crystal	case	theory	remark	ΔETS (vs. separated reactants) [eV]	transition-state energy relative to the adsorbed state [eV]	change in transition-state energy due to the inhibitor (inhibited − uninhibited, most favorable site on each) [eV]
a-SiO2 slab with 4.1 surface OH per nm²	reaction O-H* + Ru(EtCp)(dmpd) → O-Ru(EtCp)* + Hdmpd (Ru(EtCp)(dmpd) = (2,4-dimethylpentadienyl)(ethylcyclopentadienyl)ruthenium) at a full inhibitor layer of butylphosphonic acid (bound by BuPO3H2 + OH* → PC4H10O3* + H2O; 3.4 per nm²), 1.45 nm² cell	rev-vdW-DF2//r2SCAN+rVV10	not checked against measurements; from a constrained structure, not a true saddle; one patch of a glass that a learned potential made; the slab has a lower form	3.02	3.85	3.52